formula	space group	system	functional	remark	result
antipolar orthorhombic (Pbca) Hf$_{0.5}$Zr$_{0.5}$O$_2$ doped with 6.25 cat.% Sc, charge-compensated by oxygen vacancies on 1.56% of the O sites	-	0% biaxial strain relative to the polar phase's (001) plane, lowest-energy orientation for this phase, one Hf$_{15}$Zr$_{15}$Sc$_2$O$_{63}$ SQS cell	r²SCAN+rVV10	-	mean Sc charge state from Bader partitioning, positive for electron loss 2.11 e; mean Hf charge state from Bader partitioning, positive for electron loss 2.73 e; mean Zr charge state from Bader partitioning, positive for electron loss 2.69 e; mean O charge state from Bader partitioning, positive for electron loss -1.36 e
polar orthorhombic (Pca21) HfO2 with Sc on 6.25% of the cation sites and compensating vacancies on 1.56% of the O sites	-	(111) film at +2% biaxial strain, one quasi-random Hf30Sc2O63 cell	r²SCAN+rVV10	-	mean Sc charge state from Bader partitioning, positive for electron loss 2.12 e; mean Hf charge state from Bader partitioning, positive for electron loss 2.73 e; mean O charge state from Bader partitioning, positive for electron loss -1.37 e
wurtzite-type AlN with scandium on 25% of the cation sites, filling adjoining basal planes sequentially	-	Al$_{36}$Sc$_{12}$N$_{48}$ cell at its equilibrium lattice parameters	r²SCAN+rVV10	-	mean Sc charge state from Bader partitioning, positive for electron loss 1.83 e; mean Al charge state from Bader partitioning, positive for electron loss 2.49 e; mean N charge state from Bader partitioning, positive for electron loss -2.33 e
polar Pca2₁ ZrO$_2$ with cation-site fractions of 12.5% Sc and 12.5% Nb	-	0 GPa, Zr$_{24}$Sc$_4$Nb$_4$O$_{64}$ quasirandom supercell, single configuration	r²SCAN+rVV10	-	mean Sc charge state from Bader partitioning, positive for electron loss 2.13 e; mean Zr charge state from Bader partitioning, positive for electron loss 2.69 e; mean Nb charge state from Bader partitioning, positive for electron loss 2.88 e; mean O charge state from Bader partitioning, positive for electron loss -1.32 e
antipolar orthorhombic (Pbca) ZrO$_2$ doped with 6.25 cat.% Sc, charge-compensated by oxygen vacancies on 1.56% of the O sites	-	-1% biaxial strain relative to the polar phase's (001) plane, lowest-energy orientation for this phase, one Zr$_{30}$Sc$_2$O$_{63}$ SQS cell	r²SCAN+rVV10	-	mean Sc charge state from Bader partitioning, positive for electron loss 2.11 e; mean Zr charge state from Bader partitioning, positive for electron loss 2.69 e; mean O charge state from Bader partitioning, positive for electron loss -1.35 e
polar orthorhombic (Pca21) ZrO2 with Sc on 12.5% of the cation sites and compensating vacancies on 3.12% of the O sites	-	stress-free, one quasi-random Zr28Sc4O62 cell	r²SCAN+rVV10	the polar phase is strongly distorted	mean Sc charge state from Bader partitioning, positive for electron loss 2.12 e; mean Zr charge state from Bader partitioning, positive for electron loss 2.68 e; mean O charge state from Bader partitioning, positive for electron loss -1.35 e
Sc-doped m-ZrO$_2$ (P21/c), 18.8 cat% Sc, with 4.69% compensating O vacancies	-	0 GPa, Zr$_{26}$Sc$_6$O$_{61}$ quasirandom supercell, single configuration	r²SCAN+rVV10	-	mean Sc charge state from Bader partitioning, positive for electron loss 2.11 e; mean Zr charge state from Bader partitioning, positive for electron loss 2.67 e; mean O charge state from Bader partitioning, positive for electron loss -1.35 e
monoclinic (P21/c) HfO2 with Sc on 9.38% of the cation sites and P on 9.38% of the cation sites	-	stress-free, one quasi-random Hf26Sc3P3O64 cell	r²SCAN+rVV10	-	mean Sc charge state from Bader partitioning, positive for electron loss 2.11 e; mean Hf charge state from Bader partitioning, positive for electron loss 2.72 e; mean P charge state from Bader partitioning, positive for electron loss 3.78 e; mean O charge state from Bader partitioning, positive for electron loss -1.38 e
layered hexagonal (held flat) GaN with Sc on 41.7% of the cation sites, with the dopants confined to every second basal plane	-	stress-free, Ga28Sc20N48 cell	r²SCAN+rVV10	-	mean Sc charge state from Bader partitioning, positive for electron loss 1.91 e; mean Ga charge state from Bader partitioning, positive for electron loss 1.64 e; mean N charge state from Bader partitioning, positive for electron loss -1.75 e
t-phase (P42/nmc) ZrO$_2$ with Sc dopants on 6.25% of cation sites and both compensating (1.56%) and uncompensated (3.12%) vacancies on the O sublattice	-	0 GPa, Zr$_{30}$Sc$_2$O$_{61}$ quasirandom supercell, single configuration	r²SCAN+rVV10	-	mean Sc charge state from Bader partitioning, positive for electron loss 2.12 e; mean Zr charge state from Bader partitioning, positive for electron loss 2.62 e; mean O charge state from Bader partitioning, positive for electron loss -1.36 e
t-phase (P42/nmc) Hf$_{0.5}$Zr$_{0.5}$O$_2$ with Sc dopants on 6.25% of cation sites and both compensating (1.56%) and uncompensated (3.12%) vacancies on the O sublattice	-	0 GPa, Hf$_{15}$Zr$_{15}$Sc$_2$O$_{61}$ quasirandom supercell, single configuration	r²SCAN+rVV10	-	mean Sc charge state from Bader partitioning, positive for electron loss 2.12 e; mean Hf charge state from Bader partitioning, positive for electron loss 2.73 e; mean Zr charge state from Bader partitioning, positive for electron loss 2.54 e; mean O charge state from Bader partitioning, positive for electron loss -1.36 e
monoclinic (P21/c) HfO2 with Sc on 3.12% of the cation sites and F on 1.56% of the anion sites	-	stress-free, one quasi-random Hf31ScO63F cell	r²SCAN+rVV10	-	mean Sc charge state from Bader partitioning, positive for electron loss 2.14 e; mean Hf charge state from Bader partitioning, positive for electron loss 2.72 e; mean O charge state from Bader partitioning, positive for electron loss -1.36 e; mean F charge state from Bader partitioning, positive for electron loss -0.81 e
Sc-doped wurtzite AlN with Sc on 41.7% of cation sites, confined to alternate (0001) planes	-	Al$_{28}$Sc$_{20}$N$_{48}$ cell at its equilibrium lattice parameters	r²SCAN+rVV10	-	mean Sc charge state from Bader partitioning, positive for electron loss 1.87 e; mean Al charge state from Bader partitioning, positive for electron loss 2.48 e; mean N charge state from Bader partitioning, positive for electron loss -2.23 e
Sc-doped wurtzite GaN with Sc on 50% of cation sites, confined to alternate (0001) planes	-	Ga$_{24}$Sc$_{24}$N$_{48}$ cell at its equilibrium lattice parameters	r²SCAN+rVV10	-	mean Sc charge state from Bader partitioning, positive for electron loss 1.88 e; mean Ga charge state from Bader partitioning, positive for electron loss 1.61 e; mean N charge state from Bader partitioning, positive for electron loss -1.75 e
HfO$_2$ in the tetragonal P42/nmc structure with Sc replacing 12.5% of the cations, charge-balanced by vacancies on 3.12% of the O sites	-	0 GPa, Hf$_{28}$Sc$_4$O$_{62}$ quasirandom supercell, single configuration	r²SCAN+rVV10	the tetragonal cell is distorted, and is tetragonal only on average	mean Sc charge state from Bader partitioning, positive for electron loss 2.12 e; mean Hf charge state from Bader partitioning, positive for electron loss 2.73 e; mean O charge state from Bader partitioning, positive for electron loss -1.37 e
Sc-doped m-HfO$_2$ (P21/c), 12.5 cat% Sc, with 3.12% compensating O vacancies	-	-2% biaxial strain relative to the polar phase's (001) plane, lowest-energy orientation for this phase, one Hf$_{28}$Sc$_4$O$_{62}$ SQS cell	r²SCAN+rVV10	-	mean Sc charge state from Bader partitioning, positive for electron loss 2.10 e; mean Hf charge state from Bader partitioning, positive for electron loss 2.71 e; mean O charge state from Bader partitioning, positive for electron loss -1.36 e
Al$_{0.67}$Sc$_{0.33}$N in the NaCl (B1) structure with 18.8% hafnium on the metal sites and compensating metal vacancies on 6.25% of them	-	0 GPa, Al$_{20}$Sc$_{16}$Hf$_9$N$_{48}$ quasirandom supercell, single configuration	r²SCAN+rVV10	-	mean Sc charge state from Bader partitioning, positive for electron loss 1.89 e; mean Al charge state from Bader partitioning, positive for electron loss 2.51 e; mean Hf charge state from Bader partitioning, positive for electron loss 2.37 e; mean N charge state from Bader partitioning, positive for electron loss -2.12 e
polar o-HfO$_2$ with 6.25% of the cations replaced by Sc and 1.56% of the O sites left vacant as compensation	-	0 GPa, Hf$_{30}$Sc$_2$O$_{63}$ quasirandom supercell, single configuration	r²SCAN+rVV10	-	mean Sc charge state from Bader partitioning, positive for electron loss 2.12 e; mean Hf charge state from Bader partitioning, positive for electron loss 2.73 e; mean O charge state from Bader partitioning, positive for electron loss -1.37 e
ScAl	#221	-	DFT (r2SCAN)	-	mean net atomic charge of Sc from Bader (QTAIM) analysis 1.28 e; mean net atomic charge of Al from Bader (QTAIM) analysis -1.28 e
polar Pca2₁ ZrO$_2$ with cation-site fractions of 6.25% Sc and 6.25% Nb	-	0 GPa, Zr$_{28}$Sc$_2$Nb$_2$O$_{64}$ quasirandom supercell, single configuration	r²SCAN+rVV10	-	mean Sc charge state from Bader partitioning, positive for electron loss 2.13 e; mean Zr charge state from Bader partitioning, positive for electron loss 2.69 e; mean Nb charge state from Bader partitioning, positive for electron loss 2.88 e; mean O charge state from Bader partitioning, positive for electron loss -1.33 e
antipolar Pbca Hf$_{0.5}$Zr$_{0.5}$O$_2$ co-doped with 6.25% Sc on the cation sublattice and 3.12% F on the anion sublattice	-	0 GPa, Hf$_{15}$Zr$_{15}$Sc$_2$O$_{62}$F$_2$ quasirandom supercell, single configuration	r²SCAN+rVV10	-	mean Sc charge state from Bader partitioning, positive for electron loss 2.14 e; mean Hf charge state from Bader partitioning, positive for electron loss 2.73 e; mean Zr charge state from Bader partitioning, positive for electron loss 2.69 e; mean O charge state from Bader partitioning, positive for electron loss -1.35 e; mean F charge state from Bader partitioning, positive for electron loss -0.82 e